{"compound": "monoclinic hafnium oxide", "space_group": "P21/c, #14", "system": "Sn(Hf)–W(Hf) center, charge 0, spin 1, about C1 symmetry, nucleus: Hf with 7 O at 2.04 to 2.25 Å, 3.41 Å from the atom with the most spin", "method": "HSE06", "net spin on the atom (in its Voronoi cell) [electrons]": 0.003, "net d spin on the atom (in its PAW sphere) [electrons]": 0.002}
{"compound": "4H-silicon carbide", "space_group": "P63mc, #186", "system": "Mg(Si)–O(i) center, 4H polytype, charge +1, spin 1/2, on the quasi-cubic site of Si, about C1 symmetry, nucleus: C with 3 Si at 1.86 to 1.87 Å and 1 Mg at 2.10 Å, with the most spin", "method": "r2SCAN on HSE06 geometries", "net spin on the atom (in its Voronoi cell) [electrons]": 0.488}